Formula & Space group & System & Method & Remark & Surface formation energy [J m⁻²] \\
\hline
Cd4HgS4Te(100) & Imm2 & 8.5 Å film & DFT-PBEsol & - & 0.3 \\
ordered Ta0.5Nb0.5W(110) & P4/mmm & 4.5 Å film & r2SCAN+SOC & - & 3.0 \\
Sc3In2Se6 & C2/m & (010) surface, 17.3 Å film & DFT (LDA) & doubtful: it includes the strain energy of another functional's geometry & 0.9 \\
Hg3Zn2Te5 & C2 & (100) surface, 20.0 Å film & DFT-r2SCAN & - & 0.4 \\
YAg2Al(110) & Fm-3m & 7.1 Å film & HISS & doubtful: it includes the strain energy of another functional's geometry & 1.1 \\
Pb2RuBiO6 & P21/c & (001) surface, 4.2 Å film & r2SCAN+rVV10 & not the ground state; doubtful: it includes the strain energy of another functional's geometry & 1.0 \\
Ga2Ge2O7(010) & P2_1/c & 4.9 Å film & r2SCAN+D3(BJ)-ATM & - & 0.9 \\
Mn2CrGeN(100) & I4/mcm & 10.3 Å film & DFT-PBEsol & doubtful & 2.1 \\